Computed values

r2SCAN+rVV10 gives a single Co adatom on Ru(0001) with Zr in a quarter of its top layer (remark: the added element's arrangement is assumed) a distance to the nearest Ru atom (at the easiest hop's saddle) of 2.26 Å, a height above the clean surface's outermost atom (at the easiest hop's saddle) of 1.66 Å, a Bader charge (at the easiest hop's saddle) of -0.03 e and a magnitude of its Hirshfeld spin moment (at the easiest hop's saddle) of 2.09 μB.